DFT results

At the r²SCAN+rVV10 level, an ultrathin sheet of CuSe [P4/nmm, no. 129] (3 layers) shows a work function Φ of 5.81 eV.

Measurements on bulk C (diamond, Fd-3m) find a band gap of 5.47 eV (300 K). At the HSE06@PBE level, the (110) face of diamond (C) (5.0 Å film, hydrogen-capped) shows a calculated electronic band gap of 3.18 eV.

According to PBE, GeSi2N4 [P2_1/m, no. 11] (remark: doubtful) has an E_form of -0.66 eV atom⁻¹.

According to HSE06, an AlInPAs(11-20) slab [R3m, no. 160] (4.0 Å film) has an electron affinity of 3.40 eV.

According to LDA, a (11-20) film of TaC (about 11 Å thick) has a work function Φ of 4.35 eV.

At the HSEsol level, the (11-20) surface of SnSi3 [P3m1] (8.0 Å film, hydrogen-capped) shows a calculated minimum direct band gap of 2.497 eV.

At the PET-MAD-S 1.6 (machine-learned potential) level, Ag6In8BiSb [Cm] shows a compression modulus of 49 GPa.

According to PBEsol, the neutral S_Cu defect in CrCuS2 [R3m, no. 160] (28-atom cell) has a total spin magnetic moment of the cell of 20 μ_B and a maximum site-projected spin moment of 2.529 μ_B.